Relaxed structures from a DFT study of an N vacancy near the interface of Al2SiO5 on GaN(0001)

They can include metastable forms and reference structures, such as a clean host or a free molecule. Learned potentials proposed many of the starting structures, and made any amorphous part.

A periodic cell (Al30Ga75H4N74O76Si15, charge -2, net moment 1 μB), relaxed in r2SCAN:
274
Lattice="11.4785 0 0 -0.4415 11.47 0 0.5053 -0.5656 23.5528" pbc="T T T"
N 3.57 0.934 0.017
N 0.447 1.672 0.048
N 7.219 8.617 0.039
N 0.981 10.147 0.027
N 2.677 3.977 0.075
N 8.056 5.564 0.069
N 10.265 7.858 0.057
N 9.363 10.881 0.068
Ga 8.439 0.735 0.507
Ga 5.367 1.506 0.497
Ga 10.665 3.015 0.643
Ga 7.551 3.744 0.551
Ga 4.491 4.531 0.58
Ga 1.397 5.31 0.627
Ga 9.856 6.016 0.614
Ga 6.678 6.837 0.631
Ga 3.622 7.546 0.551
Ga 5.83 9.845 0.575
Ga 2.802 10.566 0.596
Ga 2.225 2.203 0.683
Ga 0.568 8.345 0.658
Ga 8.917 9.092 0.727
Ga -0.35 11.386 0.713
N 8.449 0.698 2.48
N 5.376 1.459 2.469
N 7.573 3.754 2.51
N 4.495 4.516 2.539
N 3.598 7.577 2.535
N 5.825 9.892 2.533
N 2.738 10.629 2.547
N 2.268 2.208 2.601
N 10.661 2.997 2.579
N 1.402 5.317 2.568
N 9.804 6.054 2.565
N 6.703 6.823 2.581
N 0.544 8.35 2.585
N 8.927 9.11 2.638
N -0.366 11.383 2.623
Ga 6.691 0.201 3.183
Ga 3.623 0.937 3.195
Ga 0.496 1.711 3.234
Ga 8.883 2.48 3.18
Ga 5.809 3.239 3.171
Ga 2.731 4.021 3.18
Ga 11.121 4.781 3.216
Ga 8.025 5.536 3.193
Ga 4.927 6.303 3.186
Ga 1.865 7.08 3.241
Ga 10.258 7.829 3.243
Ga 7.136 8.606 3.22
Ga 4.057 9.358 3.2
Ga 9.33 10.909 3.234
Ga 0.99 10.131 3.251
N 6.689 0.197 5.141
N 3.599 0.952 5.139
N 8.89 2.475 5.129
N 5.804 3.236 5.123
N 2.723 4.03 5.119
N 8.027 5.531 5.146
N 4.927 6.307 5.138
N 0.489 1.704 5.161
N 11.121 4.775 5.154
N 1.851 7.089 5.18
N 10.258 7.843 5.185
N 7.14 8.604 5.166
N 4.046 9.376 5.16
N 0.981 10.142 5.194
N 9.343 10.9 5.173
Ga 2.265 2.246 5.75
Ga 11.556 -0.078 5.841
Ga 8.456 0.699 5.804
Ga 5.346 1.464 5.809
Ga 10.655 2.991 5.784
Ga 7.562 3.741 5.786
Ga 4.488 4.52 5.78
Ga 1.41 5.297 5.793
Ga 9.797 6.051 5.792
Ga 6.69 6.809 5.783
Ga 3.625 7.59 5.818
Ga 8.91 9.11 5.811
Ga 5.809 9.878 5.811
Ga 0.545 8.368 5.855
Ga 2.741 10.66 5.872
N 8.467 0.689 7.748
N 2.197 2.298 7.652
N 10.643 3 7.726
N 7.552 3.728 7.738
N 4.483 4.512 7.725
N 1.402 5.321 7.733
N 9.807 6.056 7.733
N 6.689 6.797 7.728
N 11.555 -0.091 7.799
N 5.31 1.455 7.75
N 3.633 7.587 7.76
N 0.565 8.393 7.806
N 8.923 9.098 7.759
N 5.816 9.867 7.757
N 2.75 10.685 7.842
Ga 8.029 5.523 8.323
Ga 6.672 0.207 8.361
Ga 0.481 1.72 8.364
Ga 8.899 2.476 8.383
Ga 5.77 3.214 8.416
Ga 2.711 4.035 8.364
Ga 11.131 4.771 8.357
Ga 4.925 6.279 8.409
Ga 1.878 7.083 8.413
Ga 10.276 7.84 8.389
Ga 7.15 8.578 8.37
Ga 9.337 10.875 8.437
Ga 3.496 1.072 8.523
Ga 4.054 9.359 8.474
Ga 1.013 10.177 8.542
N 8.066 5.496 10.249
N 6.74 0.173 10.27
N 0.48 1.685 10.324
N 8.937 2.476 10.342
N 2.713 4.008 10.325
N 11.159 4.749 10.307
N 1.908 7.046 10.347
N 10.342 7.803 10.33
N 7.193 8.513 10.31
N 5.754 3.12 10.36
N 4.947 6.196 10.361
N 4.141 9.225 10.418
N 9.329 10.84 10.418
Ga 2.398 2.076 10.624
N 1.079 10.202 10.554
Ga 7.538 3.731 10.856
Ga 9.827 6.024 10.857
Ga 6.716 6.732 10.882
Ga 5.914 9.829 10.892
Ga 11.532 -0.078 11.031
Ga 8.448 0.7 10.965
Ga 10.704 2.991 10.958
Ga 4.476 4.426 11.02
Ga 1.431 5.279 10.956
Ga 0.637 8.356 10.968
Ga 8.946 9.001 11.018
Ga 5.26 1.169 11.088
Ga 3.666 7.47 11.131
Ga 3.125 10.627 11.377
H 9.016 8.655 12.51
O 2.299 1.994 12.569
O 6.046 10.363 12.604
O 7.594 3.823 12.711
O 9.798 5.663 12.716
O 6.836 6.386 12.678
O 0.964 8.131 12.802
O 11.121 0.347 12.901
O 8.393 1.082 12.851
O 5.522 1.819 12.884
O 11.131 3.135 12.873
O 4.125 4.104 12.901
O 1.184 5.432 12.869
O 3.595 6.96 12.901
O 3.377 9.918 13.108
Al 0.699 1.753 13.41
Al 7.159 2.259 13.428
Al 3.871 2.169 13.542
Al 11.146 4.804 13.482
Al 8.191 5.419 13.496
Al 2.135 6.658 13.772
Al 9.553 0.177 13.883
O 8.146 10.101 14.045
Si 6.451 10.072 14.099
Si 0.542 8.795 14.216
Al 6.317 7.005 14.27
Si 4.231 4.72 14.418
Si 2.888 10.642 14.432
O 3.503 0.749 14.495
O 10.483 8.816 14.525
O 1.289 10.197 14.502
O 8.099 7.009 14.63
O 5.954 8.629 14.608
O 5.52 5.552 14.835
Al 8.805 8.609 14.849
O 8.734 4.476 14.889
O 0.888 1.74 15.098
O 7.209 2.35 15.112
O 4.026 3.19 15.107
O 2.922 5.481 15.106
O 1.17 7.529 15.119
O 6.452 -0.315 15.184
O 11.185 5.238 15.269
O 9.825 0.712 15.485
O 3.533 10.244 15.942
Si 9.754 4.754 16.026
Al 0.084 6.756 16.436
O 8.588 9.193 16.433
Al 1.035 0.82 16.494
Si 6.675 2.425 16.572
Al 5.579 -0.374 16.666
Al 3.604 2.43 16.743
O 5.291 1.53 16.822
O 10.096 3.36 16.848
Al 2.761 5.062 16.949
O 0.735 10.595 16.922
Al 9.481 1.368 16.997
O 1.76 3.52 16.985
O 9.688 6.11 16.961
O 2.668 0.994 17.245
O 6.607 3.885 17.206
O 1.444 6.183 17.435
O 11.147 8.146 17.425
Al 2.628 10.667 17.448
O 7.764 1.59 17.536
Al 11.702 3.238 17.706
O 4.006 3.912 17.726
O 3.871 6.635 17.687
O 6.691 6.788 17.721
Si 8.119 9.697 17.837
O 6.506 10.135 17.771
O 11.303 1.392 17.861
Si 0.366 9.427 17.998
O 9.352 -0.288 18.225
Al 8.414 6.743 18.218
O 2.001 9.072 18.233
O 4.188 10.861 18.268
Si 5.302 6.915 18.514
Al 2.39 7.335 18.452
Al 5.559 4.097 18.577
O 8.414 8.445 18.838
Al 10.733 0.158 19.24
O 11.295 4.112 19.152
Al 5.424 10.081 19.232
O 11.202 10.187 19.235
O 8.801 5.314 19.266
O 4.952 8.321 19.266
Al 7.525 1.734 19.387
O 9.15 2.549 19.426
O 5.366 5.597 19.537
O 6.183 2.826 19.622
Si 9.739 4.093 19.653
O 7.078 0.088 19.969
O 2.045 6.967 20.056
O 10.666 0.912 20.89
O 5.338 10.029 21.087
O 1.728 -0.365 21.284
O 7.651 1.994 21.329
O 1.399 2.574 21.291
O 10.098 3.816 21.281
O 2.308 4.735 21.3
O 9.37 7.314 21.292
O 6.34 7.504 21.336
O 2.917 9.057 21.348
O 8.026 9.862 21.337
O 4.59 2.628 21.395
O 0.223 8.648 21.444
Al 9.42 2.146 21.542
Si 6.222 2.946 21.511
O 6.682 4.488 21.483
Al 5.656 5.884 21.507
O 0.242 6.023 21.453
Si 2.413 6.362 21.496
O 4.041 6.689 21.487
Al 4.593 8.446 21.538
Si 6.742 10.81 21.484
Al 0.438 4.241 21.568
Al 7.913 8.147 21.696
Al 0.814 0.997 21.75
Al 3.03 3.214 21.788
Si 1.506 9.599 21.809
Si 10.854 7.321 21.855
H 4.027 0.366 22.549
H 8.523 5.013 22.602
H 9.866 10.238 22.602
N 7.161 -0.328 23.247
N 9.447 1.941 23.426
N 6.294 2.704 23.402
N 2.297 6.537 23.356
N 11.673 4.18 23.501
N 5.458 5.73 23.518
N 4.613 8.746 23.49

A periodic cell (Al30Ga75H4N74O76Si15, charge -1), relaxed in r2SCAN:
274
Lattice="11.4785 0 0 -0.4415 11.47 0 0.5053 -0.5656 23.5528" pbc="T T T"
N 3.603 0.93 0.02
N 0.482 1.666 0.048
N 7.253 8.619 0.03
N 1.011 10.141 0.033
N 2.709 3.969 0.077
N 8.094 5.565 0.065
N 10.298 7.853 0.06
N 9.401 10.877 0.068
Ga 8.478 0.731 0.491
Ga 5.4 1.507 0.491
Ga 7.588 3.746 0.539
Ga 3.656 7.543 0.545
Ga 10.703 3.006 0.648
Ga 4.522 4.527 0.574
Ga 1.431 5.299 0.632
Ga 9.893 6.013 0.614
Ga 6.713 6.838 0.619
Ga 5.86 9.838 0.558
Ga 2.835 10.56 0.588
Ga 2.258 2.198 0.683
Ga 0.6 8.339 0.66
Ga 8.951 9.088 0.719
Ga -0.312 11.384 0.719
N 8.5 0.695 2.466
N 5.42 1.458 2.465
N 7.626 3.754 2.5
N 4.525 4.515 2.538
N 3.633 7.573 2.534
N 5.862 9.883 2.518
N 2.777 10.626 2.545
N 2.312 2.2 2.603
N 10.716 2.986 2.589
N 1.447 5.304 2.579
N 9.851 6.048 2.568
N 6.742 6.82 2.573
N 0.585 8.342 2.592
N 8.967 9.106 2.633
N -0.319 11.383 2.633
Ga 6.743 0.19 3.15
Ga 5.857 3.251 3.142
Ga 3.665 0.933 3.188
Ga 8.934 2.476 3.169
Ga 2.77 4.004 3.197
Ga 11.165 4.774 3.224
Ga 8.068 5.54 3.181
Ga 4.964 6.302 3.178
Ga 1.904 7.068 3.247
Ga 10.297 7.826 3.24
Ga 7.175 8.602 3.208
Ga 4.095 9.353 3.189
Ga 9.376 10.903 3.228
Ga 0.553 1.706 3.257
Ga 1.032 10.123 3.253
N 6.761 0.179 5.095
N 3.666 0.946 5.134
N 8.956 2.472 5.12
N 5.866 3.27 5.085
N 2.765 3.994 5.147
N 8.077 5.546 5.132
N 4.963 6.313 5.133
N 0.57 1.698 5.196
N 11.172 4.766 5.165
N 1.892 7.066 5.19
N 10.296 7.841 5.183
N 7.177 8.604 5.155
N 4.083 9.372 5.15
N 1.026 10.132 5.199
N 9.396 10.894 5.168
Ga 5.444 1.479 5.711
Ga 0.123 -0.086 5.848
Ga 8.512 0.696 5.785
Ga 2.35 2.21 5.824
Ga 10.721 2.979 5.798
Ga 7.632 3.753 5.753
Ga 4.528 4.526 5.77
Ga 1.463 5.272 5.821
Ga 9.847 6.046 5.787
Ga 6.728 6.811 5.775
Ga 3.661 7.591 5.821
Ga 8.945 9.106 5.807
Ga 5.846 9.877 5.791
Ga 0.585 8.352 5.85
Ga 2.787 10.659 5.864
N 5.504 1.516 7.606
N 8.538 0.691 7.728
N 10.738 2.972 7.744
N 7.657 3.761 7.695
N 4.511 4.531 7.715
N 9.864 6.045 7.725
N 6.716 6.808 7.722
N 5.828 9.879 7.738
N 11.589 -0.1 7.804
N 2.349 2.193 7.778
N 1.47 5.263 7.767
N 3.653 7.601 7.766
N 0.595 8.363 7.798
N 8.94 9.094 7.757
N 2.778 10.7 7.835
Ga 6.747 0.211 8.307
Ga 5.87 3.289 8.313
Ga 8.076 5.554 8.312
Ga 0.575 1.687 8.416
Ga 8.967 2.478 8.367
Ga 2.78 3.967 8.444
Ga 11.18 4.756 8.376
Ga 4.944 6.299 8.411
Ga 1.908 7.051 8.422
Ga 10.294 7.831 8.381
Ga 7.151 8.595 8.375
Ga 9.369 10.869 8.435
Ga 3.807 1.032 8.488
Ga 4.057 9.381 8.479
Ga 1.023 10.151 8.517
N 6.679 0.242 10.225
N 5.848 3.325 10.249
N 8.071 5.558 10.236
N 8.959 2.484 10.324
N 11.176 4.732 10.328
N 10.277 7.79 10.315
N 7.098 8.58 10.315
N 0.513 1.639 10.375
N 2.756 3.85 10.405
N 4.906 6.278 10.366
N 1.893 6.995 10.355
N 3.985 9.391 10.432
N 9.267 10.848 10.411
N 0.903 10.095 10.505
Ga 5.243 1.498 10.651
Ga 7.608 3.794 10.833
Ga 8.393 0.718 10.945
Ga 9.828 6.017 10.864
Ga 6.693 6.776 10.889
Ga 5.785 9.923 10.902
Ga 2.361 1.86 11.018
Ga 10.72 2.973 10.978
Ga 4.492 4.491 11.036
Ga 1.474 5.2 10.984
Ga 0.562 8.263 10.96
Ga 8.876 9.009 11.01
Ga 11.452 -0.105 11.062
Ga 3.616 7.566 11.144
Ga 2.674 10.698 11.362
H 8.992 8.654 12.495
O 5.344 1.801 12.618
O 6.004 10.395 12.606
O 7.529 3.814 12.682
O 9.753 5.666 12.716
O 6.801 6.386 12.676
O 8.285 1.085 12.813
O 0.928 8.142 12.789
O 11.044 0.378 12.921
O 2.144 2.27 12.855
O 11.014 3.149 12.905
O 4.187 4.169 12.919
O 1.165 5.43 12.878
O 3.558 7.032 12.904
O 3.309 10.051 13.028
Al 6.986 2.232 13.312
Al 0.556 1.802 13.547
Al 11.111 4.826 13.481
Al 8.142 5.401 13.501
Al 3.824 2.218 13.568
Al 2.125 6.653 13.787
Al 9.445 0.2 13.868
O 8.103 10.096 14.029
Si 6.409 10.082 14.093
Si 0.514 8.798 14.211
Al 6.305 7.029 14.273
Si 4.256 4.745 14.449
Si 2.852 10.684 14.415
O 3.465 0.792 14.52
O 10.457 8.825 14.515
O 1.262 10.203 14.493
O 8.079 7.024 14.623
O 5.905 8.643 14.6
Al 8.784 8.622 14.85
O 8.679 4.463 14.899
O 5.529 5.588 14.876
O 6.945 2.39 14.995
O 4.037 3.216 15.126
O 2.93 5.502 15.112
O 1.139 7.528 15.114
O 6.424 -0.301 15.18
O 0.722 1.733 15.227
O 11.15 5.237 15.266
O 9.663 0.769 15.451
O 3.506 10.254 15.916
Si 9.716 4.753 16.021
Al 11.544 6.748 16.444
O 8.588 9.216 16.432
Si 6.611 2.435 16.52
Al 1.026 0.788 16.568
Al 5.557 -0.368 16.666
O 5.25 1.525 16.848
Al 3.57 2.434 16.765
O 10.076 3.357 16.835
O 0.725 10.56 16.927
Al 9.461 1.404 16.99
O 1.78 3.512 16.963
Al 2.768 5.067 16.957
O 9.664 6.109 16.956
O 6.581 3.887 17.179
O 2.655 0.978 17.279
O 1.439 6.178 17.433
Al 2.617 10.64 17.445
O 7.731 1.616 17.474
O 11.132 8.125 17.452
Al 11.702 3.23 17.655
O 3.869 6.638 17.705
O 6.688 6.792 17.735
O 3.996 3.916 17.751
Si 8.108 9.707 17.837
O 6.493 10.134 17.767
O 11.283 1.384 17.874
Si 0.35 9.408 18.022
O 9.323 -0.269 18.232
Al 8.412 6.744 18.227
O 1.987 9.058 18.255
O 4.174 10.831 18.261
Si 5.301 6.915 18.531
Al 2.379 7.323 18.464
Al 5.564 4.098 18.571
O 8.407 8.454 18.838
O 11.302 4.104 19.106
Al 10.71 0.161 19.244
Al 5.422 10.081 19.232
O 11.18 10.189 19.242
Al 7.528 1.733 19.344
O 8.812 5.309 19.269
O 4.956 8.316 19.302
O 9.154 2.538 19.393
O 5.377 5.591 19.548
O 6.205 2.838 19.622
Si 9.757 4.082 19.628
O 7.074 0.097 19.957
O 2.063 6.955 20.073
O 10.678 0.908 20.898
O 5.357 10.036 21.093
O 1.748 -0.375 21.287
O 7.675 1.983 21.324
O 1.423 2.567 21.296
O 10.13 3.795 21.256
O 2.332 4.727 21.313
O 9.397 7.323 21.291
O 6.37 7.503 21.336
O 8.049 9.879 21.328
O 4.621 2.618 21.403
O 0.254 8.637 21.447
O 2.943 9.049 21.354
Al 9.439 2.139 21.538
Si 6.253 2.943 21.499
O 6.715 4.484 21.49
Al 5.689 5.88 21.501
O 0.25 6.005 21.458
Si 2.449 6.351 21.506
O 4.072 6.681 21.5
Al 4.623 8.44 21.517
Si 6.761 10.822 21.473
Al 0.462 4.23 21.575
Al 0.834 0.989 21.746
Al 7.942 8.159 21.68
Al 3.059 3.204 21.786
Si 1.533 9.591 21.811
Si 10.88 7.313 21.854
H 4.059 0.363 22.552
H 8.565 5.018 22.598
H 9.916 10.232 22.602
N 7.193 -0.329 23.247
N 9.481 1.94 23.425
N 6.329 2.702 23.405
N 2.327 6.526 23.367
N 11.704 4.171 23.51
N 5.491 5.727 23.521
N 4.643 8.741 23.485

A periodic cell (Al30Ga75H4N74O76Si15, charge -1), relaxed in r2SCAN:
274
Lattice="11.4785 0 0 -0.4415 11.47 0 0.5053 -0.5656 23.5528" pbc="T T T"
N 3.575 0.914 0.026
N 7.226 8.591 0.039
N 0.98 10.125 0.037
N 0.456 1.656 0.063
N 2.686 3.956 0.086
N 8.063 5.539 0.081
N 10.27 7.836 0.06
N 9.365 10.862 0.074
Ga 8.443 0.717 0.502
Ga 5.373 1.482 0.499
Ga 3.627 7.522 0.531
Ga 7.56 3.719 0.56
Ga 4.498 4.504 0.589
Ga 1.409 5.287 0.637
Ga 9.864 5.993 0.616
Ga 6.683 6.813 0.627
Ga 5.839 9.823 0.56
Ga 2.806 10.543 0.589
Ga 2.232 2.184 0.692
Ga 10.674 2.996 0.656
Ga 0.575 8.317 0.654
Ga 8.923 9.071 0.725
Ga -0.347 11.371 0.718
N 8.453 0.678 2.484
N 5.383 1.431 2.475
N 7.584 3.723 2.525
N 3.605 7.541 2.522
N 5.839 9.871 2.521
N 2.743 10.6 2.547
N 2.28 2.178 2.612
N 10.676 2.966 2.599
N 4.5 4.479 2.557
N 1.416 5.276 2.585
N 9.812 6.023 2.571
N 6.711 6.797 2.581
N 0.546 8.312 2.581
N 8.933 9.09 2.638
N -0.366 11.37 2.63
Ga 6.697 0.177 3.183
Ga 3.632 0.909 3.197
Ga 8.898 2.453 3.194
Ga 5.819 3.207 3.182
Ga 2.741 3.978 3.21
Ga 11.13 4.751 3.226
Ga 8.031 5.51 3.192
Ga 4.935 6.271 3.177
Ga 1.873 7.045 3.231
Ga 10.257 7.801 3.235
Ga 7.142 8.582 3.212
Ga 4.073 9.32 3.165
Ga 0.98 10.099 3.223
Ga 9.332 10.889 3.236
Ga 0.519 1.688 3.261
N 6.695 0.176 5.144
N 3.615 0.903 5.143
N 8.914 2.447 5.15
N 5.819 3.2 5.14
N 8.031 5.507 5.146
N 4.94 6.269 5.13
N 4.073 9.32 5.114
N 0.534 1.682 5.202
N 2.736 3.962 5.164
N 11.131 4.74 5.167
N 1.856 7.041 5.169
N 10.245 7.81 5.175
N 7.142 8.585 5.161
N 0.947 10.1 5.156
N 9.339 10.886 5.18
Ga 11.554 -0.097 5.839
Ga 8.451 0.678 5.828
Ga 5.352 1.43 5.829
Ga 2.314 2.175 5.845
Ga 10.684 2.956 5.815
Ga 7.582 3.718 5.788
Ga 4.503 4.491 5.789
Ga 1.424 5.249 5.802
Ga 9.802 6.017 5.786
Ga 6.697 6.79 5.779
Ga 3.633 7.546 5.79
Ga 0.538 8.32 5.817
Ga 8.91 9.091 5.805
Ga 5.814 9.861 5.801
Ga 2.731 10.576 5.768
N 7.588 3.719 7.737
N 4.504 4.501 7.733
N 1.43 5.25 7.741
N 9.815 6.018 7.723
N 6.698 6.801 7.726
N 3.635 7.527 7.726
N 2.697 10.499 7.676
N 11.542 -0.092 7.798
N 8.447 0.683 7.781
N 5.305 1.437 7.78
N 2.327 2.16 7.807
N 10.704 2.952 7.764
N 0.537 8.317 7.758
N 8.915 9.095 7.755
N 5.809 9.876 7.753
Ga 8.034 5.527 8.326
Ga 6.65 0.212 8.421
Ga 8.934 2.468 8.398
Ga 5.802 3.223 8.398
Ga 2.755 3.976 8.405
Ga 11.148 4.746 8.367
Ga 4.94 6.272 8.411
Ga 1.878 7.039 8.384
Ga 10.25 7.81 8.362
Ga 7.137 8.592 8.378
Ga 4.049 9.297 8.395
Ga 0.949 10.103 8.433
Ga 9.325 10.876 8.445
Ga 3.563 0.743 8.545
Ga 0.562 1.687 8.452
N 5.861 3.349 10.33
N 11.17 4.764 10.317
N 8.077 5.588 10.251
N 1.886 7.071 10.317
N 10.291 7.827 10.292
N 7.13 8.625 10.316
N 4.056 9.296 10.345
N 6.572 0.32 10.361
N 0.654 1.713 10.415
N 8.984 2.504 10.355
N 2.763 4.075 10.352
N 4.946 6.316 10.367
N 0.914 10.155 10.436
N 9.279 10.905 10.424
Ga 2.793 10.714 10.816
Ga 7.635 3.823 10.868
Ga 9.839 6.058 10.853
Ga 6.72 6.827 10.909
Ga 0.568 8.332 10.934
Ga 5.791 9.935 10.912
Ga 11.497 -0.026 11.043
Ga 8.373 0.755 10.98
Ga 2.594 2.231 11.002
Ga 10.769 2.995 10.985
Ga 4.519 4.567 11.036
Ga 1.438 5.314 10.955
Ga 8.906 9.049 11.008
Ga 5.193 1.654 11.093
Ga 3.623 7.559 11.112
H 9.048 8.653 12.479
O 7.641 3.881 12.719
O 9.826 5.738 12.709
O 6.856 6.465 12.704
O 0.945 8.178 12.746
O 5.907 10.19 12.67
O 3.215 10.819 12.672
O 2.2 2.25 12.849
O 11.105 0.402 12.907
O 8.366 1.099 12.854
O 11.061 3.188 12.908
O 4.197 4.256 12.919
O 1.204 5.471 12.865
O 3.564 7.166 12.906
O 5.556 1.907 12.96
Al 0.603 1.828 13.528
Al 7.203 2.325 13.47
Al 11.153 4.864 13.486
Al 8.227 5.487 13.501
Al 3.895 2.326 13.586
Al 2.155 6.688 13.786
Al 9.534 0.189 13.878
O 8.156 10.103 13.977
Si 6.479 10.075 14.126
Si 0.581 8.867 14.161
Al 6.402 7.089 14.327
Si 2.898 10.927 14.251
O 1.412 10.231 14.357
Si 4.309 4.832 14.456
O 10.531 9.003 14.474
O 8.188 7.077 14.62
O 3.471 1.002 14.681
O 6.018 8.677 14.783
Al 8.881 8.679 14.841
O 8.761 4.538 14.886
O 5.585 5.662 14.886
O 6.552 -0.229 15.147
O 7.282 2.427 15.148
O 4.138 3.321 15.139
O 2.962 5.554 15.1
O 1.156 7.581 15.079
O 0.741 1.735 15.206
O 11.207 5.268 15.272
O 9.736 0.713 15.48
O 3.599 10.338 15.716
Si 9.776 4.774 16.037
Al 0.118 6.77 16.428
O 8.669 9.263 16.419
Al 5.647 -0.367 16.599
Al 1.072 0.836 16.573
Si 6.72 2.45 16.597
Al 3.673 2.367 16.672
O 5.349 1.524 16.807
O 0.78 10.574 16.809
O 10.097 3.375 16.856
O 1.743 3.531 16.943
Al 2.777 5.027 16.949
Al 9.497 1.361 17.005
O 9.715 6.118 16.981
O 2.709 0.975 17.277
O 6.612 3.896 17.251
Al 2.684 10.63 17.279
O 1.477 6.189 17.409
O 11.169 8.161 17.401
O 7.795 1.605 17.565
Al 11.706 3.25 17.697
O 3.993 3.847 17.737
O 3.907 6.592 17.68
O 6.727 6.778 17.744
Si 8.171 9.704 17.832
O 6.559 10.127 17.752
O 11.316 1.396 17.888
Si 0.425 9.438 17.932
O 2.06 9.057 18.124
O 4.228 10.777 18.136
Al 8.447 6.733 18.235
O 9.383 -0.283 18.254
Al 2.434 7.327 18.427
Si 5.328 6.883 18.515
Al 5.532 4.056 18.6
O 8.466 8.443 18.821
O 11.315 4.099 19.167
Al 5.441 10.05 19.182
O 11.307 10.225 19.177
Al 10.774 0.154 19.25
O 8.826 5.31 19.287
O 4.961 8.292 19.26
Al 7.541 1.719 19.402
O 9.163 2.543 19.478
O 5.372 5.568 19.548
O 6.187 2.797 19.647
Si 9.761 4.089 19.673
O 7.085 0.07 19.963
O 2.066 6.962 20.031
O 10.683 0.892 20.907
O 5.335 10.01 21.058
O 1.743 -0.375 21.309
O 1.41 2.56 21.312
O 10.122 3.816 21.303
O 2.321 4.718 21.297
O 9.381 7.285 21.296
O 6.345 7.479 21.336
O 8.025 9.835 21.338
O 7.658 1.962 21.352
O 4.599 2.602 21.419
O 0.213 8.648 21.445
O 2.912 9.03 21.357
Al 9.431 2.138 21.536
Si 6.232 2.92 21.517
O 6.691 4.464 21.499
Al 5.657 5.858 21.5
O 0.291 6.026 21.467
Si 2.404 6.349 21.48
O 4.04 6.67 21.494
Al 4.596 8.426 21.519
Si 6.74 10.785 21.469
Al 0.458 4.226 21.574
Al 7.92 8.119 21.694
Al 0.825 0.985 21.765
Al 3.042 3.199 21.794
Si 1.507 9.584 21.816
Si 10.865 7.309 21.857
H 4.03 0.352 22.559
H 8.53 4.982 22.613
H 9.872 10.22 22.608
N 7.164 -0.355 23.245
N 9.458 1.924 23.433
N 6.304 2.679 23.421
N 2.305 6.512 23.363
N 11.685 4.162 23.515
N 5.464 5.702 23.524
N 4.62 8.727 23.485
